Q: What does transition-state theory on HSE06-D3(BJ)//r2SCAN+rVV10 with a ωB97M-V cluster correction give for the reaction O-H* + Si2H6 → O-SiH2(SiH3)* + H2 (first ligand exchange) on a-SiO2 at a surface coverage of 4.1 OH/nm² (computational cell spanning 1.45 nm^2) (remark: r2SCAN+rVV10 missed its lab check on barriers; one patch of a glass that a learned potential made)?
A: The log10(k/s⁻¹) from the adsorbed state at 300 °C is -4.2 and the log10(k/s⁻¹) from the adsorbed state at 400 °C is -2.0.

Task: estimate the harmonic transition-state theory on r2SCAN+rVV10//rev-vdW-DF2 result for the reaction Ru(CO)3* → Ru(CO)2* + CO* on Ru(10-11) (remark: the same calculation in rev-vdW-DF2 missed its lab check on barriers; a ligand is bound by another atom than usual; the barrier may be too low, as DFT didn't follow the whole path; an earlier saddle may be higher).
Answer: lg(k_fwd/s⁻¹) at 200 °C 13.0, lg(k_fwd/s⁻¹) at 300 °C 13.1 and lg(k_fwd/s⁻¹) at 400 °C 13.1

Q: What does harmonic transition-state theory on optB88-vdW//rev-vdW-DF2 give for the reaction Mo(NH3)Cl4* → Mo(NH3)Cl3* + Cl* on Mo/N-terminated β-Mo2N(001) (remark: the same calculation in rev-vdW-DF2 missed its lab check on barriers)?
A: The lg(k_fwd/s⁻¹) at 200 °C is 8.7, the lg(k_fwd/s⁻¹) at 300 °C is 9.4, the lg(k_fwd/s⁻¹) at 400 °C is 10.0 and the log10 of the reverse rate coefficient in s⁻¹ per surface site at 300 °C, for unit coverages of the reacting species is 7.7.

Task: estimate the r2SCAN+rVV10 on rescaled rev-vdW-DF2 geometries result for Al/Ir-terminated IrAl(110) with one outermost Al atom replaced by W (remark: the same calculation in rev-vdW-DF2 missed its lab check on pure metals).
Answer: substitution energy of W for Al relative to bulk W and bulk Al 2.53 eV and segregation energy relative to the equivalent site 4.4 Å below the surface (negative if this site is favored) -1.08 eV

Q: What does r²SCAN give for a Zn atom (bonded to 5 O; 3.06 Å from the defect) at interstitial H (charge -1; as H on metal; nearest metals In at 2.0 Å, In at 2.0 Å, In at 2.5 Å, In at 3.0 Å and Zn at 3.1 Å) in amorphous 10:1:1 indium-gallium-zinc oxide (remark: not checked against measurements; a learned potential made the glass; usually not the lowest form at this charge; without the cell's charged background, about 0.2 eV higher per unit of positive charge; with the core hole its sign may differ)?
A: The initial-state Zn 1s binding energy relative to the average for zinc in the defect-free film is -0.20 eV and the defect-induced initial-state shift in the Zn 1s binding energy of the same atom is 0.01 eV.

Task: estimate the RPBE on rescaled rev-vdW-DF2 geometries result for O diffusion into the Al/Ni-terminated NiAl(110) surface (10.0 at./nm² of adsorbed O (7 per simulation cell), surface-to-subsurface migration of the weakest-bound atom between its most stable sites, final depth up to 2.15 Å, others as surface spectators) (remark: not checked against measurements; the saddle leads to a state with another adatom moved).
Answer: Ea (overall, without ZPE) 1.83 eV

Task: estimate the DD-r2SCAN result for a vacancy of O in monoclinic HfO2 (space group P21/c) (on the O site with 4 Hf neighbours at a mean 2.20 Å, net spin 0 μB at charge 0 and 1 μB at charge -1) (remark: such barriers missed their lab check, and real ones can be far lower).
Answer: classical electron capture barrier at charge 0 from the configuration coordinate diagram 0.00 eV and electron capture barrier from Marcus theory (initial charge state 0) 0.00 eV

Q: What does ωB97M-V//ωB97X-D3(BJ) give for gaseous SBr (name: sulfur monobromide) (remark: not checked against measurements)?
A: The ionisation energy (vertical) is 9.48 eV, the vertical EA is 2.38 eV, the adiabatic electron affinity (AEA) is 2.52 eV and the anion VDE is 2.61 eV.

Task: estimate the transition-state theory on r2SCAN+rVV10 result for one H2O molecule in methylated silica glass (SiCOH) with three Si atoms per methyl group (simulation cell Si30C10O55H30) (closest guest–host pair H···O at 1.80 Å, in one cell's bottleneck, bounded by a ring of 13 Si plus 13 O and centred 1.35 Å from the nearest atom of the glass without the guest) (remark: not checked against measurements; the glass is a bond-switching model; may hold only below about 10^4 Pa; one of the path's saddles is unconfirmed, so the barrier may be too low; a lower path may be missing; uncertain by an order of magnitude or more; a real film may be far more permeable).
Answer: log₁₀[P/(mol m⁻¹ s⁻¹ Pa⁻¹)] (that cell, dilute gas, 25 °C) -15.6

Q: What does RPBE//r2SCAN+rVV10 give for Mo(110) + 3.6 H/nm² (adsorbed on the bare surface) (in-plane supercell area: 0.84 nm2) (remark: r2SCAN+rVV10 missed its lab check on level shifts)?
A: The electron work function is 4.40 eV and the Δφ vs. the unmodified surface is 0.02 eV.

Task: estimate the scalar-relativistic r2SCAN result for a pair of neutral Ni and Y atoms in vacuum (lowest state found, a positive value means Y is the positive end of the dipole).
Answer: dipole moment at R = 1.2 Å 4.16 D, dipole moment at R = 1.3 Å 3.94 D, dipole moment at R = 1.4 Å 3.86 D, dipole moment at R = 1.5 Å 1.60 D, dipole moment at R = 1.6 Å 1.66 D and dipole moment at R = 1.8 Å 1.78 D

Q: What does PBEsol + Boltzmann transport with a constant mean free path give for Ni8Bi8SI (space group #75) (geometry optimized at the r²SCAN level) (remark: the same calculation in r2SCAN missed its lab check; a component's sign depends on the scattering that is assumed; so anisotropic that a polycrystal's value can lie far from the mean)?
A: The ordinary RH (B ∥ a, B → 0, 295 K) is -0.213 ×10⁻¹⁰ m³/C, the ordinary Hall coefficient R0 in the low-field limit (T = 295 K, H ∥ c, negative for electrons) is -9.99 ×10⁻¹⁰ m³/C and the directional mean of the ordinary Hall coefficient for ωcτ ≪ 1 at 295 K (RH < 0 for electrons) is -3.47 ×10⁻¹⁰ m³/C.

Task: estimate the rev-vdW-DF2 result for Cr adatom on free-standing monolayer 2H-WSe2 (remark: such values missed their lab check).
Answer: (+/0) donor level above the valence band 0.67 eV, (+/0) donor level below the conduction band 0.93 eV and (+1/0) charge transition level relative to the vacuum level -4.65 eV

Q: What does scalar-relativistic PBE0 give for an isolated pair of neutral F and Cr atoms (lowest electronic state found, head-on collision, by centre-of-mass energy) (remark: not checked against measurements)?
A: The distance of closest approach at 1 eV is 1.326 Å, the distance of closest approach at 3 eV is 1.280 Å, the distance of closest approach at 10 eV is 1.169 Å, the distance of closest approach at 30 eV is 0.992 Å, the distance of closest approach at 100 eV is 0.754 Å and the distance of closest approach at 300 eV is 0.565 Å.

Task: estimate the LDA on r2SCAN+rVV10 geometries result for an unsupported (001) nanosheet of 6 cation layers taken from the θ polymorph of Al2O3 (C2/m) (indices based on a 11.8 × 2.9 × 5.6 Å unit cell, 2×1 supercell, coverage of 1 NH3 per 34 Å² on each side) (remark: not checked against measurements).
Answer: surface energy γ (mean of both faces, relative to the crystal and free NH3 at 0 K) 1.03 J/m2, excess energy over the bulk corundum-type α phase (space group R-3c) and isolated NH3 at 0 K 310.5 meV per cation, energy of the crystal that it was cut from relative to the bulk α (corundum, R-3c) phase 127.8 meV per cation and adsorption energy per NH3 relative to the bare film (negative if favorable) -3.440 eV

Q: What does GGA-PBEsol give for a substitutional nickel impurity at the carbon site in 4H-silicon carbide (space group #186) (4H, C k site, +2 charge state, off-center Ni, resembling a vacancy–interstitial pair) (remark: from a small supercell, whose images affect the defect strongly)?
A: The minimum principal value of the onsite force-constant tensor Φii of the nickel atom is 8.9 eV/Å², the Ni self-force constant in the principal direction of intermediate stiffness is 17.0 eV/Å² and the on-site force constant of Ni along the stiffest direction is 17.5 eV/Å².

Q: What does r2SCAN with half a core hole give for an O atom (neighbours Ga at 1.87 Å (which has 4 O), Zn at 1.98 Å (4 O), Zn at 2.07 Å (4 O), In at 2.20 Å (6 O)) in amorphous InGaZnO4 (cooled at 270 K/ps) (defect-free, quenched sample 1, 1 eV broadening, energy scale calibrated to ZnO's measured peak) (remark: such values missed their lab check; a learned potential made the glass)?
A: The onset energy of the oxygen K-edge NEXAFS spectrum at the 0.25 Mb level is 532.31 eV, the absorption-weighted mean photon energy ⟨E⟩ at the O K edge from 528 to 548 eV is 538.82 eV and the photon energy hν of the single maximum in the O K-edge photoabsorption cross-section is 538.2 eV.

Q: What does RPBE//r2SCAN+rVV10 give for the removal of one surface atom as Cu(g) on initially bare Cu(110), after adsorbing 2.8 O per nm² (0.72 nm² cell) (remark: not checked against measurements; a rebuilt layer, which a real surface needn't reach; an upper bound)?
A: The removal energy at the easiest site found, with any ligands taken from the surface is 2.94 eV.

Task: estimate the ωB97M-V//ωB97X-D3(BJ) result for gaseous SbCl3(OH2) (name: aquatrichloroantimony).
Answer: weight of Cl-centered 3p orbitals in the vertical-ionization hole orbital 54 %, weight of Sb-centered 5p orbitals in the vertical-ionization hole orbital 21 %, weight of Sb-centered 5s orbitals in the vertical-ionization hole orbital 20 % and rms radius of the orbital vacated by ionization without geometry relaxation 2.2 Å

Task: estimate the PBE0-D3(BJ)//ωB97X-D3(BJ) result for gaseous H2SO4 (name: sulfuric acid).
Answer: ionisation energy (vertical) 12.13 eV and adiabatic ionization energy 11.17 eV

Q: What does RPBE//r2SCAN+rVV10 give for the reaction Ga(tfac)* + F* + Htfac(g) → Ga(tfac)2* + HF(g) (tfac = trifluoroacetylacetonate) at a top Ga atom (originally bonded to 3 F and 2 O) on fluorinated β-phase Ga2O3(010) with 11.6 F per square nanometre (in-plane supercell area: 1.37 nm2) (remark: not checked against measurements; a state may be metastable; the surface is metastable, as it has a lower form)?
A: The ligand uptake energy (negative = exothermic) is 1.69 eV.

Q: What does r2SCAN+rVV10 give for layered hexagonal AlN alloyed with Cr (50% of the cation sublattice), flat layers imposed (σ = 0, single SQS configuration, Al24Cr24N48) (remark: not checked against measurements)?
A: The unit-cell parameter a is 3.375 Å and the unit-cell parameter c is 4.126 Å.

Task: estimate the HSE result for a substitutional tin impurity at the aluminum site in ScAl7N8 (space group #8) (ordered-alloy cell, site 2a, N coordination number 4, mean interatomic distance to these N atoms 1.91 Å) (remark: a charge may not be stable; a further charge may be stable; this method missed its lab check).
Answer: lowest value of q among the stable charge states -2 e

Task: estimate the binary-encounter-Bethe (BEB) theory on Hartree-Fock orbitals with an ωB97M-V threshold result for gaseous Ru(NMe2)2 (name: bis(dimethylamido)ruthenium) (remark: not checked against measurements; Hartree-Fock's electronic state may differ from DFT's).
Answer: maximum total electron-impact ionization cross section 21.5 Å² and electron energy at the peak of the ionisation cross section 76 eV